DFT results

Task: estimate the vdW-DF-C09 result for La<sub>3</sub>BiS<sub>2</sub> in P-3m1, trigonal (remark: doubtful: it includes the strain energy of another functional's geometry).
Answer: formation energy -1.9 eV per atom

Q: What does LAK give for W substituting for Hf (next to 2 C and 1 N) in Hf4CN in Cmmm (1 in 16)?
A: The DOS near E<sub>F</sub> (about ±0.4 eV) is 0.377 states/eV per atom.

Task: estimate the MACE-MPA-0 (machine-learned potential) result for LaTiMnB<sub>2</sub> in F222, orthorhombic.
Answer: enthalpy of mixing ΔH<sub>mix</sub> from the I4/mmm end members LaMn<sub>2</sub>B<sub>2</sub> and LaTi<sub>2</sub>B<sub>2</sub> 33.91 meV per atom

Task: estimate the mTASK result for a sheet of ZrOTe in P4/nmm (1 layer).
Answer: electron effective mass m* 1.12 m0